Simulation summary

TaW₃S₇Te (space group P3m1) by TM -> density of states within about 0.4 eV of the Fermi level 0.211 states/eV per atom
In₄NP₂Sb (space group P3m1), P3m1 atomic arrangement with 40% mixed pairs by PBEsol -> density of states within about 0.4 eV of the Fermi level 0.129 states/eV per atom
TaSn3Se6Te2 (space group P-6m2) by OFR2 -> density of states within about 0.4 eV of the Fermi level 0.500 states/eV per atom
ordered ZrVSi₀.₂₅Ge₀.₇₅ (space group Pm) by r2SCAN -> density of states within about 0.4 eV of the Fermi level 0.635 states/eV per atom, shear modulus (Hill average) 94.00 GPa, Young's modulus (Hill average) 235.5 GPa, Poisson's ratio (Hill average) 0.252, longitudinal speed of sound in a polycrystal 6.490 km/s, transverse speed of sound in a polycrystal 3.735 km/s
Sr₄Ru₂CoNiSi₄ (space group P1) by LDA -> density of states within about 0.4 eV of the Fermi level 0.624 states/eV per atom
Ta₂WFe (space group P4/mmm), ↑↓↑↓ spin stacking of (110) planes by BLYP+SOC -> density of states within about 0.4 eV of the Fermi level 0.764 states/eV per atom, largest spin moment on one atom 0.323 μB, largest orbital moment on one atom, in size 0.027 μB
Rh₂Pt₄In₇Sn (space group Pm), uniaxial strain ∥ [100]: +1.6% by HSE12 -> density of states within about 0.4 eV of the Fermi level 0.376 states/eV per atom
Zr₂SnTiTe₈ (space group C2/m) by rev-vdW-DF2 -> density of states within about 0.4 eV of the Fermi level 0.488 states/eV per atom
ordered Hf₀.₅Zr₀.₅V₃Ge₂ (space group Amm2), at the lattice parameters of HfZrTi₆Ge₄ by r2SCAN -> density of states within about 0.4 eV of the Fermi level 0.576 states/eV per atom
Sc₄CSeS₂ (space group F222) by vdW-DF-C09 -> density of states within about 0.4 eV of the Fermi level 0.374 states/eV per atom
BaZn₂ (space group C2/c) by HSEsol -> density of states within about 0.4 eV of the Fermi level 0.535 states/eV per atom
KLiSeO₄ (space group Imm2), Imm2-ordered by HSE06 (remark: doubtful: a missing or small moment may come from starting with too little spin, or none) -> density of states within about 0.4 eV of the Fermi level 0.249 states/eV per atom
LaFeAl₄ (space group Pmma) by r2SCAN -> density of states within about 0.4 eV of the Fermi level 0.561 states/eV per atom
MnFeGa (space group Pnma) by LDA -> density of states within about 0.4 eV of the Fermi level 0.867 states/eV per atom, spin polarisation near the Fermi level -2.83 %, largest spin moment on one atom 2.659 μB
TiNb₂Ru₄Al (space group R3̄m), R3̄m atomic arrangement with 50% mixed pairs by SG4 -> density of states within about 0.4 eV of the Fermi level 0.563 states/eV per atom
ordered SnS₁.₅Se₀.₂₅Te₀.₂₅ (space group P3m1), at the lattice parameters of Zr₄S₆SeTe by rev-vdW-DF2 -> density of states within about 0.4 eV of the Fermi level 0.204 states/eV per atom
MoCu (space group Pnma) by r2SCAN -> density of states within about 0.4 eV of the Fermi level 0.641 states/eV per atom, energy relative to the Pmma structure 10.17 meV/atom
Fe₃B (space group Pnma), uniaxial strain ∥ [001]: +1.5% by HSE06 -> density of states within about 0.4 eV of the Fermi level 0.321 states/eV per atom, spin polarisation near the Fermi level -29.49 %, largest spin moment on one atom 3.071 μB
HfMo2S8 (space group C2/m) by rSCAN -> density of states within about 0.4 eV of the Fermi level 0.184 states/eV per atom
InSb₄Te₇ (space group P3̄m1) by MS2 -> density of states within about 0.4 eV of the Fermi level 0.250 states/eV per atom
La₄PdAuSn₈ (space group Cm) by HSE06 -> density of states within about 0.4 eV of the Fermi level 0.316 states/eV per atom
C₁₀Br₂₂ (space group P1̄) by rVV10 -> density of states within about 0.4 eV of the Fermi level 0.146 states/eV per atom
AgFe₄MnSe₈ (space group F4̄3m) by HSE06 (remark: not the ground state) -> density of states within about 0.4 eV of the Fermi level 0.301 states/eV per atom, spin polarisation near the Fermi level 98.74 %, largest spin moment on one atom 4.384 μB
Pt₉AuSn₂ (space group P4/mmm), +3% equibiaxial strain in (001), other strain components zero by r²SCAN+rVV10+SOC -> density of states within about 0.4 eV of the Fermi level 0.785 states/eV per atom
Ca₃FeRuSe₈ (space group R3m) by r2SCAN -> density of states within about 0.4 eV of the Fermi level 0.426 states/eV per atom, spin polarisation near the Fermi level 8.03 %, largest spin moment on one atom 3.188 μB
IrPtNi₄Si₆ (space group Pmm2) by HSEsol -> density of states within about 0.4 eV of the Fermi level 0.165 states/eV per atom
Sr₃Ag₂Zn₂P₄ (space group P3̄m1) by vdW-DF-cx -> density of states within about 0.4 eV of the Fermi level 0.088 states/eV per atom
HfZr2CrC4 (space group P1), Cm order by r2SCAN -> density of states within about 0.4 eV of the Fermi level 0.278 states/eV per atom, spin polarisation near the Fermi level 55.73 %, largest spin moment on one atom 2.186 μB, energy relative to the C2/m order 9.320 meV/atom
ordered FeCu₂Al₂.₅In₁.₅ (space group C2) by PBEsol -> density of states within about 0.4 eV of the Fermi level 0.543 states/eV per atom, spin polarisation near the Fermi level -20.14 %, largest spin moment on one atom 0.465 μB
HfTi2PdNi3P4 (space group Pm) by MS-B86bl -> density of states within about 0.4 eV of the Fermi level 0.342 states/eV per atom
La2SbSe (space group Fd-3m), +2.4% biaxial strain in the (001) plane by LDA (VWN) -> density of states within about 0.4 eV of the Fermi level 0.547 states/eV per atom
Ag₃BiSe₄ (space group Pmm2) by r2SCAN -> density of states within about 0.4 eV of the Fermi level 0.661 states/eV per atom, energy relative to the I-42m order 41.39 meV/atom